DFT results

With r2SCAN+rVV10, we obtain for the reaction [C4H8O]H* + Ru(EtCp)2 → [C4H8O]Ru(EtCp)* + EtCpH (Ru(EtCp)2 = bis(ethylcyclopentadienyl)ruthenium) at a full inhibitor layer of butanal (bound by butanal + H* → C4H9O*; 3.0 per nm²), less one molecule per cell, on hydroxylated m-ZrO2(-111), bridging OH coverage 4.5 nm⁻² (1.33 nm² cell) (remark: an unconfirmed saddle) a Bader charge of the reacting H atom at the transition state of 0.38 e, a Bader charge of the reacting O atom at the transition state of -1.13 e, a Bader charge of the reacting Ru atom at the transition state of 0.79 e and a Bader charge of the reacting C atom at the transition state of -0.17 e.
Calculations on the reaction O-H* + AlMe2(OiPr) → O-AlMe2* + iPrOH (AlMe2(OiPr) = isopropoxodimethylaluminium) on amorphous HfO2 with 6.7 OH per nm² (1.19 nm² cell) with r2SCAN+rVV10 (remark: one patch of a glass that a learned potential made) yield a Bader charge of the reacting H atom at the transition state of 0.64 e and a Bader charge of the reacting Al atom at the transition state of 2.47 e.
Calculations on the reaction N-H* + HfCl4 → N-HfCl3* + HCl at a full inhibitor layer of benzenethiol (bound by PhSH + NH2* → C6H5S* + NH3; 3.4 per nm²), less one molecule per cell, on amorphous Si3N4 with 4.3×10¹⁴ cm⁻² NH2 and 4.3×10¹⁴ cm⁻² NH (1.16 nm² cell) with r2SCAN+rVV10 (remark: one patch of a glass that a learned potential made; the slab has a lower form) yield a Bader charge of the reacting H atom at the transition state of 0.49 e, a Bader charge of the reacting Hf atom at the transition state of 2.47 e and a Bader charge of the reacting Cl atom at the transition state of -0.75 e.
With r2SCAN+rVV10, we obtain for the reaction O-H* + Ti(NMe2)4 → O-Ti(NMe2)3* + HNMe2 (Ti(NMe2)4 = tetrakis(dimethylamido)titanium) at a full inhibitor layer of bis(dimethylamino)dimethylsilane (bound by SiMe2(NMe2)2 + H* → SiC4H12N* + C2H7N; 2.0 per nm²), less one molecule per cell, on a-TiO2 (4.1 OH/nm²) (1.46 nm² cell) (remark: an unconfirmed saddle; one patch of a glass that a learned potential made) a Bader charge of the reacting H atom at the transition state of 0.60 e, a Bader charge of the reacting Ti atom at the transition state of 2.09 e and a Bader charge of the reacting N atom at the transition state of -1.21 e.
With r2SCAN+rVV10, we obtain for the reaction O-H* + Sn(OMe)4 → O-Sn(OMe)3* + MeOH (first ligand exchange) on OH-covered wurtzite ZnO(0001) with 5.6 bridging OH groups per nm² (1.08 nm² cell) (remark: the polar slab has an unscreened field) a Bader charge of the reacting H atom at the transition state of 0.61 e and a Bader charge of the reacting Sn atom at the transition state of 2.56 e.
With r2SCAN+rVV10, we obtain for the reaction O-H* + HfCl4 → O-HfCl3* + HCl at a full inhibitor layer of acetic acid (bound by AcOH + OH* → C2H3O2* + H2O; 3.4 per nm²), less one molecule per cell, on native oxide of tungsten, modeled as amorphous WO3 with 4.1 OH per nm² (1.46 nm² cell) (remark: one patch of a glass that a learned potential made) a Bader charge of the reacting H atom at the transition state of 0.42 e, a Bader charge of the reacting Hf atom at the transition state of 2.56 e and a Bader charge of the reacting Cl atom at the transition state of -0.39 e.
Calculations on the reaction [C6H5N]H* + Mo(NMe2)4 → [C6H5N]Mo(NMe2)3* + HNMe2 (Mo(NMe2)4 = tetrakis(dimethylamido)molybdenum) at a full inhibitor layer of aniline (bound by aniline + OH* → C6H6N* + H2O; 4.5 per nm²), less one molecule per cell, on a-Al2O3 (7.2 OH/nm²) (1.11 nm² cell) with r2SCAN+rVV10 (remark: an unconfirmed saddle; its electronic state is in doubt; one patch of a glass that a learned potential made; the slab has a lower form) yield a Bader charge of the reacting H atom at the transition state of 0.45 e and a Bader charge of the reacting Mo atom at the transition state of 1.87 e.
With r2SCAN+rVV10, we obtain for the reaction O-H* + MoCl5 → O-MoCl4* + HCl at a full inhibitor layer of ethanol (bound by EtOH + OH* → C2H5O* + H2O; 4.7 per nm²), less one molecule per cell, on a-Ta2O5 (4.7 OH/nm²) (1.27 nm² cell) (remark: a surface atom is drawn up, over an unknown barrier; one patch of a glass that a learned potential made; the slab has a lower form) a Bader charge of the reacting H atom at the transition state of 0.34 e, a Bader charge of the reacting Mo atom at the transition state of 2.23 e and a Bader charge of the reacting Cl atom at the transition state of -0.32 e.
Calculations on the reaction O-H* + O-GaMe2* → (O)2GaMe* + CH4 (later ligand exchange; following O-H* + GaMe3 → O-GaMe2* + CH4; the grafted Ga is bonded to one O and one OH of the surface) on hydroxyl-covered β-Ga2O3(010) surface bearing 5.8 terminal and 5.8 bridging OH groups nm⁻² (1.37 nm² cell) with r2SCAN+rVV10 yield a Bader charge of the reacting H atom at the transition state of 0.45 e, a Bader charge of the reacting Ga atom at the transition state of 1.72 e and a Bader charge of the reacting C atom at the transition state of -0.44 e.
With r2SCAN+rVV10, we obtain for the reaction N-H* + HfCl4 → N-HfCl3* + HCl (first ligand exchange) on TiN(111), with a full layer of NH in the places of the next N (0.93 nm² cell) a Bader charge of the reacting H atom at the transition state of 0.40 e, a Bader charge of the reacting Hf atom at the transition state of 2.49 e and a Bader charge of the reacting Cl atom at the transition state of -0.53 e.
Calculations on the reaction O-H* + Hf(NO3)4 → O-Hf(NO3)3* + HNO3 at a full inhibitor layer of (dimethylamino)trimethylsilane (bound by SiMe3(NMe2) + H* → SiC3H9* + C2H7N; 2.8 per nm²), less one molecule per cell, on a-SiO2 (4.1 OH/nm²) (1.45 nm² cell) with r2SCAN+rVV10 (remark: one patch of a glass that a learned potential made; the slab has a lower form) yield a Bader charge of the reacting H atom at the transition state of 0.65 e and a Bader charge of the reacting Hf atom at the transition state of 2.72 e.
Calculations on the reaction O-H* + HfCp(OMe)3 → O-Hf(OMe)3* + CpH (HfCp(OMe)3 = (cyclopentadienyl)trimethoxohafnium) on amorphous MoO3 with 4.1 OH/nm² (model of the native oxide on Mo) (1.46 nm² cell) with r2SCAN+rVV10 (remark: one patch of a glass that a learned potential made) yield a Bader charge of the reacting H atom at the transition state of 0.41 e and a Bader charge of the reacting Hf atom at the transition state of 2.66 e.